Within r²SCAN+rVV10, SiH4 adsorbed on bare zinc-blende ZnS(110) (coverage 0.82 × 10¹⁴ cm⁻², molecular state) is found to have a length of the shortest adsorbate-to-surface H-Zn bond of 2.01 Å and a largest adsorption-induced change in Si-H bond length of 0.025 Å.